Calculated properties

crystal & method & remark & overall permeation barrier measured from the well inside the opening [eV] \\
\hline
one Ar atom interacting with a free-standing 1H-WSe2 monolayer containing one V_Se on its top face & r²SCAN+rVV10 & r2SCAN+rVV10 missed its lab check on the few such cases measured; bonds of the sheet break open; new bonds form within the sheet; an electronic state is unsure & 6.31 \\